Simulation summary

Formula  Space group  System  Functional  Remark  Result
Ba<sub>2</sub>CoZnO<sub>2</sub>Se<sub>2</sub>  P3m1, No. 156  -  DFT (PBEsol)  not the ground state  enthalpy of formation -1.6 eV atom⁻¹
ordered Na<sub>0.5</sub>Rb<sub>0.5</sub>BiO<sub>2</sub>  C2, No. 5  -  SevenNet-0 (machine-learned potential)  -  frequency of the lowest Γ-point optical mode (negative values denote imaginary frequencies) 54.88 cm^-1
Ag<sub>2</sub>WTe<sub>4</sub>  I-42m, No. 121  -  SCAN  -  harmonic mean of the directional hole effective masses 0.470 m_0
CdAl4P4Se  R3m  -  r2SCAN+D3(BJ)-ATM  -  volume per atom 22 Å³ per atom
Ag2UO4  I4/mmm  -  HISS+SOC  -  frequency of the lowest Γ-point optical mode (negative values denote imaginary frequencies) 43.59 cm^-1
BaP  P-62m, No. 189  -  r2SCAN meta-GGA  -  frequency of the lowest Γ-point optical mode (negative values denote imaginary frequencies) 73.14 cm^-1; lattice thermal conductivity at 300 K, averaged over x, y and z 2.375 W/m·K; lattice thermal conductivity κ<sub>⊥</sub> (normal to c) at 300 K 2.368 W/m·K; c-axis lattice thermal conductivity at 300 K 2.390 W/m·K; direction-averaged lattice contribution to the thermal conductivity at 300 K with every element isotopically pure 2.381 W/m·K
ordered Mg<sub>0.25</sub>Hg<sub>0.25</sub>Zn<sub>0.5</sub>S  I-42m, No. 121  -  r2SCAN+D3(BJ)  -  static dielectric constant κ 10
BeAg2PbSe4  I-4  -  HISS+SOC  -  electron band mass 0.14 m_0
ScGa<sub>2</sub>AlSb<sub>4</sub>  C2/m, No. 12  -  MACE-MPA-0 (machine-learned potential)  -  enthalpy of formation -0.2 eV atom⁻¹
RbLiMgS<sub>2</sub>  I-4m2, No. 119  constrained to the CsLiMgS<sub>2</sub> lattice  DFT-LDA  -  calculated band gap 3.0 eV
Sc<sub>4</sub>HfTaCo<sub>6</sub>  I4/mmm, No. 139  -  r2SCAN meta-GGA  -  volume per atom 15 Å³ per atom
ordered Ta<sub>0.5</sub>Nb<sub>0.5</sub>W  Pm, No. 6  constrained to the TaW<sub>2</sub>Mo lattice  DFT (PBEsol)  -  electron-phonon coupling constant λ 0.282; mean free path of electrons at 300 K 14.64 nm
Zr<sub>2</sub>RhHg  P4/mmm, No. 123  -  optB86b-vdW  doubtful: it relaxed to a cell whose proportions differ from the given one's by over 8%  volume per atom 19 Å³ per atom
ordered MgSn<sub>0.5</sub>Ge<sub>0.5</sub>O<sub>3</sub>  R3, No. 146  -  rigid-ion Morse (force field)  -  elastic-constant Debye temperature T<sub>D</sub> 586.5 K
RbYIn<sub>2</sub>Br<sub>6</sub>  R3, No. 146  -  SevenNet-0 (machine-learned potential)  -  C<sub>44</sub> 3.87 GPa; Voigt-Reuss-Hill Poisson ratio ν<sub>VRH</sub> 0.405; isotropic aggregate V<sub>P</sub> 2.044 km/s; transverse acoustic velocity v<sub>T</sub> in polycrystalline form 0.816 km/s; elastic-constant Debye temperature T<sub>D</sub> 79.53 K
Na<sub>2</sub>ScSbS<sub>4</sub>  P2/m, No. 10  -  DFT (PBEsol)  -  shear modulus (VRH average) 31.69 GPa; Hill-averaged Young's modulus 78.60 GPa; Voigt-Reuss-Hill Poisson ratio ν<sub>VRH</sub> 0.240; isotropic aggregate V<sub>P</sub> 5.251 km/s; transverse acoustic velocity v<sub>T</sub> in polycrystalline form 3.071 km/s